Calculated properties

Calculations on OH/H-terminated GaN(101̄0) (OH on every top Ga, H on every top N) with 6.1 OH nm⁻² exchanged for Cl (0.99 nm² cell) with r²SCAN+rVV10 (remark: from a provisional projection) yield a mean ICOHP of the intact back bonds to N before the modification (surface Ga bonded to 1 Cl of the added atoms) of -5.52 eV and a mean ICOHP of the intact back bonds to N after the modification (surface Ga bonded to 1 Cl of the added atoms) of -5.46 eV.

With HSE06, we obtain for the complex formed by a vanadium-for-silicon substitution and a carbon-site vacancy in 4H-CSi (4H polytype, charge +1, spin 1, on the hexagonal site of C and the hexagonal site of Si, about C3v symmetry, nucleus: C with 3 Si at 1.86 to 1.89 Å and 1 V at 2.01 Å, 2.01 Å from the atom with the most spin, mean of 3 alike) a principal ¹³C hyperfine value (smallest in size) of -14.5 MHz, a principal ¹³C hyperfine value (middle in size) of -15.1 MHz, a principal ¹³C hyperfine value (largest in size) of -15.8 MHz and a core-polarization part of the isotropic ¹³C hyperfine coupling of 2.88 MHz.

Calculations on one Cd atom on free-standing pristine monolayer 1T-PtS2 with rev-vdW-DF2 on r²SCAN+rVV10 geometries (remark: the same calculation in r2SCAN+rVV10 missed its lab check; may not be converged; the highest hop lies on one face, not in the crossing) yield an energy relative to the free atom (at the transition state for passing through) of 2.82 eV.

With PBEsol ΔSCF on r²SCAN+rVV10 geometries, we obtain for an O atom (bonded to C, and to Zr of the surface) of intact adsorbed RuCpEt(CO)2 on surface-hydroxylated m-ZrO₂(1̄11) (4.5 OH_br/nm²) (coverage 0.75 per nm²) (remark: its lab check passed, but had no case like this) a core-level O 1s binding energy (from the vacuum level of the adsorbate-free surface, calibrated to one measured line) of 538.52 eV and a core-level O 1s binding-energy shift (relative to the substrate's own line) of 3.69 eV.

With r²SCAN+rVV10, we obtain for the etch step (*N)2(*NH)SiF + HF(g) + HF(g) → (*N)(*NH)SiF2 + *NH + HF(g) (HF breaking the Si-N back bond (to *N), with a second HF as the proton's relay) on a-Si₃N₄ surface at coverages of 4.3 nm⁻² for NH₂ and 4.3 nm⁻² for NH (at the Si that starts bonded to F at 1.61, N at 1.70, N at 1.78 and N at 1.82 Å, whose 1.78 Å bond breaks, 1.16 nm² cell) (remark: one patch of a glass that a learned potential made; one site of one small amorphous model; the surface is metastable, as it has a lower form) a zero-point correction to the transition-state energy (relative to the separated reactants) of 0.17 eV.

With RPBE//r²SCAN+rVV10, we obtain for the etch step (*Cl)(*SbH)GaCl2 → the surface without it + GaCl3(g) (GaCl3 leaving; once the site has reacted with 3 HCl) on (110)-oriented GaSb with a clean surface (1.58 nm² cell) (remark: not checked against measurements) a reaction energy (to the separated products) of 0.40 eV.

Calculations on an In atom (neighbours O at 2.02, 2.07, 2.08 and 2.27 Å; H at 2.44 Å; nearest metal Zn at 2.97 Å; 2.26 Å from the defect) at an O vacancy with one H 2.0 Å away (charge 0; as H on metal; the missing O was bonded to 1 In, 1 Ga and 1 Zn; the metals nearest to the vacant site are Ga at 1.7 Å, In at 2.3 Å, Zn at 2.6 Å, Zn at 2.9 Å and Ga at 3.4 Å) in amorphous indium gallium zinc oxide with an atomic ratio of In:Ga:Zn = 2:1:1 with r²SCAN (remark: a learned potential made the glass; this form is never the stable one in HSE06) yield a net s spin on the atom (in its PAW sphere) of 0.003 electrons, a net p spin on the atom (in its PAW sphere) of 0.012 electrons and a net d spin on the atom (in its PAW sphere) of 0.009 electrons.

With r²SCAN+rVV10, we obtain for the band of the antisymmetric Si-H stretch of SiH3 bonded to Si (2 modes per cell) at the reacting site after the step SiH3CH3(g) → SiH3* + CH3* (at the two atoms of one dimer (bare Si and bare Si)) on Si(001)-(2×1):H surface (termination intact outside the sites involved) (2.4 nm² cell) (remark: not checked against measurements; the product may have lower forms) an infrared intensity (per cell, field normal to the surface) of 0.4 km/mol.

Calculations on amorphous indium gallium zinc oxide (In:Ga:Zn = 1:1:4 in atomic ratio) with interstitial hydrogen (mean over samples) with HSE06 (relaxed in HSE06) + transition-state theory with r²SCAN prefactors (remark: a learned potential made the glass; the activation energy is too high, to judge by measurements) yield a log10 of the defect's diffusivity in cm²/s (at 100 °C, Fermi level at the conduction band minimum, with trapping at charge -1) of -16.5 and a log10 of the defect's diffusivity in cm²/s (at 200 °C, Fermi level at the conduction band minimum, with trapping at charge -1) of -13.3.

With ωB97M-V/C-PCM//B3LYP-D4, we obtain for HF attack on cluster-modeled low-k organosilicate (Si(OH)₃-CH₃) in water with Si-C bond rupture (6 further explicit waters, etchant at 1 mol/L, an alternative to the lowest path found, associative path) (remark: this method missed its lab check) a Gibbs energy barrier at 25 °C (largest rise from the reactants or any minimum reached first) of 175.3 kJ/mol.

Calculations on the carbon-magnesium pair (C_{O}–Mg_{Hf}) in HfO₄Zr [Pc, #7] (an ordered alloy, in its lowest form at each charge) with r²SCAN (remark: the supercell may bias an open shell's anisotropy; not checked against measurements) yield a lowest principal value of the elastic dipole (positive if it expands the crystal) (charge -1, Fermi level at the valence band top) of -1.9 eV, a middle principal value of the elastic dipole (positive if it expands the crystal) (charge -1, Fermi level at the valence band top) of 10.8 eV and a highest principal value of the elastic dipole (positive if it expands the crystal) (charge -1, Fermi level at the valence band top) of 15.8 eV.

With ωB97M-V//ωB97X-D3(BJ), we obtain for gaseous CoCp(SMe2) (name: (cyclopentadienyl)(dimethyl sulfide)cobalt) a ground-state spin multiplicity of 3.